DFT results

Within r2SCAN, monoclinic Mg₂Ge₂P₃As (#5) (remark: doubtful) is found to have a mean electron mass of 0.40 m_e.

monoclinic Sn₆STe₅ (#12) was studied in PBEsol, where its density equals 6.435 g/cm³, its mean distance to the nearest neighbour equals 3.048 Å, its lattice constant a equals 22.73 Å, its lattice constant b equals 4.388 Å, its lattice constant c equals 7.582 Å and its β of the conventional cell equals 109.4 °.